DFT results

crystal  system  functional  remark  activation energy from the adsorbed state [eV]  reverse barrier from an intermediate [eV]  overall barrier (largest rise from any state to a later one) [eV]
Si(100)-(2×1) slab fully I-capped at the dimers, one I per dimer atom  etch step (*Si)2(*SiI)SiI + Br(g) → (*Si)2SiIBr + *SiI• (Br• breaking the Si-Si dimer bond), 1.18 nm^2 surface supercell  rev-vdW-DF2//r2SCAN+rVV10  r2SCAN+rVV10 missed its lab check on barriers; includes the strain of a crowded layer; semilocal DFT tends to lower or remove radicals' barriers  0.99  0.29  0.99